DFT results

Crystal  Symmetry  Method  Result
C₁₇H₁₀F₄N₂  P1̄  HSE06 hybrid DFT  computed direct gap E_g^dir 2.89 eV; computed E_g^SOC 2.89 eV
Sr3CrP3  Cmce  HSE06 hybrid DFT  computed direct gap E_g^dir 0.74 eV
Tl₂OsBr₂Cl₄  C2/m  HSE06 hybrid DFT  computed direct gap E_g^dir 1.45 eV
Ag₂TiSiO₅  P4/nmm  HSE06 hybrid DFT  computed direct gap E_g^dir 3.04 eV; computed E_g^SOC 3.03 eV
C₂₆H₃₄N₂O₄  P1̄  HSE06 hybrid DFT  computed direct gap E_g^dir 2.97 eV; computed E_g^SOC 2.95 eV
K₂Na₂SeS  P4mm  HSE06 hybrid DFT  computed direct gap E_g^dir 3.27 eV; computed E_g^SOC 3.16 eV
AuPSe₄  P1̄  HSE06 hybrid DFT  computed direct gap E_g^dir 1.88 eV; computed E_g^SOC 1.65 eV; computed E_g^dir (with SOC) 1.90 eV
TlNi₂S₃  P3̄m1  HSE06 hybrid DFT  computed direct gap E_g^dir 1.00 eV; computed E_g^SOC 0.95 eV; computed E_g^dir (with SOC) 0.97 eV
CaV(CO₃)₂  R3̄  HSE06 hybrid DFT  computed direct gap E_g^dir 3.85 eV
Li6Ge2O7  P21/c  HSE06 hybrid DFT  computed direct gap E_g^dir 5.91 eV; computed E_g^SOC 5.91 eV
Lu₃O₂F₅  Pnma  HSE06 hybrid DFT  computed direct gap E_g^dir 7.29 eV; computed E_g^SOC 7.28 eV; computed E_g^dir (with SOC) 7.28 eV
Li₄SeO₅  C2/c  GW (G0W0@r2SCAN)  computed direct gap E_g^dir 6.40 eV; VBM quasiparticle weight Z 0.79; CBM quasiparticle weight Z 0.84; computed E_g^SOC 6.28 eV; computed E_g^dir (with SOC) 6.40 eV
C₄H₄N₂O₂  Pbca  r2SCAN+rVV10  computed direct gap E_g^dir 4.87 eV
RbLiLa₂O₄  Cmcm  HSE06 hybrid DFT  computed direct gap E_g^dir 4.80 eV; computed E_g^SOC 4.63 eV
RbNiH₃  P6₃/mmc  HSE06 hybrid DFT  computed direct gap E_g^dir 2.93 eV
Ru2CrGe  Fm-3m  HSE06 hybrid DFT  computed direct gap E_g^dir 0.35 eV
Mg₄Te₃S  Pmn2₁  HSE06 hybrid DFT  computed direct gap E_g^dir 3.35 eV; computed E_g^SOC 3.13 eV; computed E_g^dir (with SOC) 3.13 eV
SnGeO4  Cmmm  GW (G0W0@r2SCAN)  computed direct gap E_g^dir 3.50 eV; VBM quasiparticle weight Z 0.78; CBM quasiparticle weight Z 0.84; computed E_g^SOC 3.51 eV; computed E_g^dir (with SOC) 3.51 eV
LiAg₂RhBr₆  R3  HSE06 hybrid DFT  computed direct gap E_g^dir 2.33 eV; computed E_g^SOC 2.26 eV
C16H20FeN14S2  P-1  HSE06 hybrid DFT  computed direct gap E_g^dir 4.11 eV; computed E_g^SOC 4.06 eV
CaZnMn₃Si₅O₁₅  P1̄  r2SCAN+U  computed direct gap E_g^dir 3.56 eV
AlTeBr  P2₁/c  HSE06 hybrid DFT  computed direct gap E_g^dir 3.62 eV; computed E_g^SOC 3.45 eV; computed E_g^dir (with SOC) 3.45 eV
NaTl2UCl6  C2/m  r2SCAN+U  computed direct gap E_g^dir 1.55 eV; computed E_g^SOC 1.02 eV
Ba₂TeS  P6₃/mmc  HSE06 hybrid DFT  computed direct gap E_g^dir 2.70 eV; computed E_g^SOC 2.05 eV; computed E_g^dir (with SOC) 2.60 eV